Calculated properties

formula & space group & theory & remark & enthalpy of mixing ΔH_mix from the P63mc end members SiC and SiGe [meV per atom] \\
\hline
Si4GeC3 & P3m1 & rSCAN & doubtful: it includes the strain energy of another functional's geometry & 295.4 \\
Si4Ge3C & P3m1 & rev-vdW-DF2 & doubtful: it includes the strain energy of another functional's geometry & 328.4 \\